Computed values

- H-terminated Ge(111) (one H per surface Ge atom), etch step (*Ge)SiI3 + HF(g) + H2O(g) → *GeH + H2O(g) + SiI3F(g) (HF breaking the last Si-Ge back bond, with H2O as the proton's relay), 1.25 nm² supercell: r2SCAN+rVV10 (remark: not checked against measurements) co-adsorption energy of both molecules before reaction (negative if bound) -0.85 eV, reaction energy (from the separated reactants to the separated products) -0.67 eV, reaction energy (from the separated reactants to the adsorbed products, before desorption) -1.20 eV, desorption energy of both gaseous products 0.53 eV
- Si(100)(2×1)-H, one H atop each dimer atom, etch step (*Si)2(*SiH)SiH + HF(g) + H2O(g) → (*Si)(*SiH)SiHF + *SiH + H2O(g) (HF breaking the Si-Si back bond, with H2O as the proton's relay), surface unit cell of 1.18 nm²: RPBE//r2SCAN+rVV10 (remark: not checked against measurements) co-adsorption energy of both molecules before reaction (negative if bound) -0.05 eV, reaction energy (from the separated reactants to the separated products) -0.07 eV, reaction energy (from the separated reactants to the adsorbed products, before desorption) 0.01 eV, desorption energy of the gaseous product -0.08 eV
- α-cristobalite SiO2(101) with 4.9 single silanols per nm², etch step (*O)2HfF2 + HF(g) + H2O(g) → (*O)HfF3 + *OH + H2O(g) (HF breaking the Hf-O back bond, with H2O as the proton's relay; once the site has reacted with 1 HF; Hf in place of the reacting Si atom; the site also has a dative bond to *OH), 1.63 nm² cell: rev-vdW-DF2//r2SCAN+rVV10 (remark: not checked against measurements) co-adsorption energy of both molecules before reaction (negative if bound) -1.48 eV, reaction energy (from the separated reactants to the separated products) -0.49 eV, reaction energy (from the separated reactants to the adsorbed products, before desorption) -0.98 eV, desorption energy of the gaseous product 0.49 eV
- AlN(0001), with three F for every four top Al atoms, etch step *AlF + *N + HF(g) + H2O(g) → *AlF-F + *N-H + H2O(g) (HF splitting its H-F bond over AlF and N, with H2O as the proton's relay), initial N–Al bond lengths of 1.91, 1.93, 1.94 and 1.95 Å for one N at the site, 1.00 nm² cell: RPBE//r2SCAN+rVV10 (remark: not checked against measurements; the polar slab has an unscreened field) co-adsorption energy of both molecules before reaction (negative if bound) -2.49 eV
- β-Si3N4(0001) with 6.0 NH2 and 6.0 NH per nm², etch step (*N)2(*NH)Si(OH) + HF(g) + H2O(g) → (*N)2SiF(OH)···*NH2 + H2O(g) (HF adding across the Si-N back bond (to *NH), with H2O as the proton's relay), 1.50 nm² cell: rev-vdW-DF2//r2SCAN+rVV10 (remark: not checked against measurements) co-adsorption energy of both molecules before reaction (negative if bound) -1.23 eV, reaction energy (from the separated reactants to the separated products) 0.65 eV, reaction energy (from the separated reactants to the separated products, at the best site found) 0.40 eV, reaction energy (from the separated reactants to the adsorbed products, before desorption) -0.02 eV
- Si0.5Ge0.5(100)-(2×1), with one H on each dimer atom, etch step (*Si)2SiF2 + HF(g) + H2O(g) → (*Si)SiF3 + *SiH + H2O(g) (HF breaking the Si-Si back bond, with H2O as the proton's relay; once the site has reacted with 1 HF), at the Si that starts bonded to F at 1.60, F at 1.61, Si at 2.34 and Si at 2.35 Å, whose 2.35 Å bond breaks, 1.22 nm² cell: RPBE//r2SCAN+rVV10 (remark: not checked against measurements; one random arrangement of the alloy) co-adsorption energy of both molecules before reaction (negative if bound) -0.14 eV, reaction energy (from the separated reactants to the separated products) -0.77 eV, reaction energy (from the separated reactants to the adsorbed products, before desorption) -0.60 eV, desorption energy of the gaseous product -0.17 eV
- a-InGaZnO₄ with 6.9 OH/nm², etch step *Zn + *OH + HF(g) + H2O(g) → *Zn-F + H2O(g) + H2O(g) (HF turning OH into H2O, with H2O as the proton's relay, with its F going to Zn), surface unit cell of 1.16 nm²: HSE06-D3(BJ)//r2SCAN+rVV10 (remark: not checked against measurements; one patch of a glass that a learned potential made; the surface is metastable, as it has a lower form) co-adsorption energy of both molecules before reaction (negative if bound) -1.75 eV, reaction energy (from the separated reactants to the separated products) 0.89 eV, reaction energy (from the separated reactants to the separated products, at the best site found) -0.27 eV, reaction energy (from the separated reactants to the adsorbed products, before desorption) -1.40 eV
- a-HfO₂ with 6.7 OH/nm², etch step *Hf + *OH + HCl(g) + H2O(g) → *Hf-Cl + H2O(g) + H2O(g) (HCl turning OH into H2O, with H2O as the proton's relay), surface unit cell of 1.19 nm²: RPBE//r2SCAN+rVV10 (remark: not checked against measurements; one patch of a glass that a learned potential made) co-adsorption energy of both molecules before reaction (negative if bound) -0.35 eV, reaction energy (from the separated reactants to the separated products) -0.45 eV, reaction energy (from the separated reactants to the separated products, at the best site found) -0.64 eV, reaction energy (from the separated reactants to the adsorbed products, before desorption) -0.68 eV, desorption energy of both gaseous products 0.22 eV